Calculations on Al3N2As (space group Cmc21) (+0.75% biaxial strain in the (001) plane) with PBEsol yield an atomic volume of 13.6 Å³/atom. Calculations on C2N2Se4 (space group P21/c) with rVV10 yield a heat of formation of 0.39 eV/atom.